When the reaction O-[C3H9Si]* + MoF6 → O-MoF5* + [C3H9Si]F at a full inhibitor layer of (dimethylamino)trimethylsilane (bound by SiMe3(NMe2) + H* → SiC3H9* + C2H7N; 2.8 per nm²), less one molecule per cell, on amorphous SiO2 with 4.1 OH/nm² (1.45 nm² cell) is calculated with HSE06-D3(BJ)//r2SCAN+rVV10 (remark: not checked against measurements; an unconfirmed saddle; one patch of a glass that a learned potential made; the slab has a lower form), the apparent activation energy relative to the separated reactants is 1.44 eV and the activation energy Ea referenced to the adsorbed state is 1.88 eV.